- Ba3Be3AsP2H3 in R3: SCAN+rVV10 enthalpy of mixing ΔH_mix from the P3m1 end members BaBePH and BaBeAsH -0.072 meV per atom